| Formula | Case | Method | Remark | Final-state energy relative to the neutral passivated site and a hole at the valence-band top of InP [eV] |
|---|---|---|---|---|
| undercoordinated In with one dangling bond, two bonds to P and one to O near the interface of Al2O3-capped, In-terminated InP(001) | 0.4 Å into the InP from interface 2, the lower cation-terminated (001) face of InP against Al2O3, total charge +1, reaction: In-H → bare In + H in a nearby bond | HISS | one path at one site in one model; the atom ends bonded to another, not bare; the bonds that change differ from those named; the products have a lower arrangement; not checked against measurements | -0.40 |